With DFT (r2SCAN), we obtain for hcp Ru (10-12)[1-210] symmetric tilt grain boundary containing B (preferred segregation site, areal solute density 1/0.69 nm⁻²) a distance from the B solute to the nearest Ru atom of 2.03 Å, a q_Bader of the B solute of -0.11 e and a V_Vor(B solute) of 9.4 Å³.